Calculated properties

| Crystal | Theory | Remark | Result |
|---|---|---|---|
| HfIr3(100) grown on Cu2CdSnS4(001) | r²SCAN+rVV10 | this method failed a lab check: work of separation | work of separation 2.71 J/m2 |
| a-Hf0.7Ga0.3O1.85/Si3Ge heterojunction | r²SCAN with hybrid band edges | a learned potential made the glass; this method failed its lab check | electron barrier from the semiconductor into the insulator 1.527 eV; hole barrier from the semiconductor into the insulator 3.525 eV |
| Cu(001) on Si3N4(10−10) (β-silicon nitride structure) | r²SCAN+rVV10 | - | interface spacing 1.73 angstrom |
| I-42m Cu2ZnSiTe4(001) on F-43m AlSb(110) | r²SCAN+rVV10 with HSE06 band edges | - | hole barrier from the film into the substrate 0.10 eV; electron barrier from the substrate into the film -0.58 eV |